DFT results

## ScMnF5 (#15)
DFT-PBEsol results
net moment: 0.71 μB per atom

## In3Al2Sb2As3 (#44)
DFT-r2SCAN results
energy of formation: -0.36 eV per atom

## Sr3NbN3 (#63), lattice parameters set to Ca3NbN3 values
DFT-PBEsol results
elastic Debye temperature: 379.3 K

## MnAl2Ga (#194), all spins aligned parallel
DFT-PBEsol results
volume: 14.5 Å³ per atom

## Cu2MoO4 (#227)
DFT-PBEsol results
hole mass (harmonic mean over directions): 1.813 m_e

## GeIn2Te4 (#82)
PET-MAD-S 1.6 (machine-learned potential) results
lowest optical phonon at the zone centre (negative if imaginary): 30.52 cm⁻¹

## Nb4Cu3Rh (#47)
DFT-PBEsol results
volume: 14.7 Å³ per atom

## Ni4In5 (#139)
DFT-HSE06 results
energy of formation: 0.17 eV per atom